Simulation summary

B3LYP-D4/C-PCM predicts that the first transition state in the aqueous cleavage of the In-O bond of In(OH)2(H2O)-OGa(OH)2(H2O) (a cluster model of an oxide of In, Ga, Zn or Sn, such as IGZO or ITO) by F⁻ (3 further explicit waters, etchant at 1 mol/L, a path on which the metal first binds the new group; at this point: In-F forms) has an In–O distance to the leaving group of 2.158 Å, a bond-forming In–F distance of 2.850 Å and an entering group–reaction centre–leaving group angle of 60 deg.